At the DFT (r2SCAN) level, CuNi₂Hf₃ (P4/mmm, tetragonal) shows a formation energy from the elements of -0.3 eV atom⁻¹.
At the rMS-RPBEl level, AlNiMn (P4/nmm, tetragonal) shows a formation energy from the elements of -0.3 eV atom⁻¹.
At the MACE-MPA-0+D3(BJ) (machine-learned potential) level, Bi3AsSe6 (R3m) shows a formation energy from the elements of -0.4 eV atom⁻¹.
At the DFT-LDA level, Al₂In₂N₃As (Pmm2, orthorhombic) shows a formation energy from the elements of -0.6 eV atom⁻¹.
According to r2SCAN+rVV10, VTa₂Ge₆ (C222, orthorhombic) has a formation energy from the elements of -0.2 eV atom⁻¹.
At the PET-OMat-S (machine-learned potential) level, B2 GaCo (Pm-3m, cubic) shows a formation energy from the elements of -0.3 eV atom⁻¹. Experiment gives it a formation enthalpy of -71 kJ/mol (B2).
At the r2SCAN-L level, AlNaSe₂ (R3m, rhombohedral) shows a formation energy from the elements of -1.1 eV atom⁻¹.
At the PET-OMAD-S (machine-learned potential) level, AgAuCd₂ (Fm-3m, cubic) shows a formation energy from the elements of -0.1 eV atom⁻¹.
According to MS-B86bl, Ni2InSn (P4/mmm) (remark: doubtful: it includes the strain energy of another functional's geometry) has a formation energy from the elements of -0.1 eV atom⁻¹.
According to OFR2, Mn₃Nb₂Si (R-3m, rhombohedral) has a formation energy from the elements of -0.4 eV atom⁻¹.
According to PET-MAD-S 1.6 (machine-learned potential), InZnTi₄N₂ (P-6m2, hexagonal) has a formation energy from the elements of -1.2 eV atom⁻¹.
According to RPA@r2SCAN, OsVLiGe (F-43m, cubic) has a formation energy from the elements of -0.3 eV atom⁻¹.